TiTe2 contact to 1L-GeSe | r²SCAN+rVV10 | work of adhesion W_adh for rigid separation 0.331 J/m² | vertical separation dz at the interface 3.413 angstrom | WF of the contact 5.008 eV | vacuum-level shift ΔE_vac upon sheet adsorption -0.091 eV